DFT results

gas-phase dissociation GeEtCl⁺ → GeEt⁺ + Cl by ωB97M-V//ωB97X-D3(BJ) (remark: not checked against measurements) -> dissociation energy at 0 K 2.46 eV
the gas-phase dissociation HfCl(OMe)3⁻ → HfCl(OMe)2⁻ + OCH3 by ωB97M-V//ωB97X-D3(BJ) (remark: not checked against measurements; the ion is at best metastable; a dipole-bound anion wouldn't show in this basis) -> dissociation energy at 0 K 4.25 eV
the gas-phase dissociation Mg(NH2)(OtBu)⁺ (rearranged) → Mg(OtBu) + NH2⁺ by ωB97M-V//ωB97X-D3(BJ) (remark: not checked against measurements) -> dissociation energy at 0 K 6.13 eV
the gas-phase dissociation In(allyl)Me2⁺ → InMe2 + allyl⁺ by ωB97M-V//ωB97X-D3(BJ) (remark: not checked against measurements) -> dissociation energy at 0 K 3.03 eV
gas-phase unimolecular decomposition of the SbCl5 cation to SbCl4 + Cl⁺ by ωB97M-V//ωB97X-D3(BJ) (remark: not checked against measurements) -> dissociation energy at 0 K 4.98 eV
the gas-phase dissociation W(C2H4)(CO)4⁻ → W(C2H4)(CO)3⁻ + CO by ωB97M-V//ωB97X-D3(BJ) (remark: not checked against measurements) -> dissociation energy at 0 K 1.60 eV
reaction TeHCl⁺(g) → TeCl⁺(g) + H(g) by ωB97M-V//ωB97X-D3(BJ) (remark: not checked against measurements) -> dissociation energy at 0 K 2.52 eV
anion dissociation (RuO2F2⁻ → RuOF2⁻ + O, gas phase) by ωB97M-V//ωB97X-D3(BJ) (remark: not checked against measurements; unsure, as CCSD(T) disagrees) -> dissociation energy at 0 K 4.14 eV
the gas-phase dissociation GeH3(vinyl)⁺ → GeH2(vinyl) + H⁺ by ωB97M-V//ωB97X-D3(BJ) (remark: not checked against measurements) -> dissociation energy at 0 K 7.40 eV
gas-phase dissociation InMe2(NEtMe)⁺ → InMe2⁺ + NEtMe by ωB97M-V//ωB97X-D3(BJ) (remark: not checked against measurements) -> dissociation energy at 0 K 1.61 eV
anion dissociation (TeOF4⁻ → TeF4⁻ + O, gas phase) by ωB97M-V//ωB97X-D3(BJ) (remark: not checked against measurements; unsure, as CCSD(T) disagrees) -> dissociation energy at 0 K 3.37 eV
I⁻ formation from gas-phase SiI⁻ by Si atom loss by ωB97M-V//ωB97X-D3(BJ) (remark: not checked against measurements) -> dissociation energy at 0 K 1.48 eV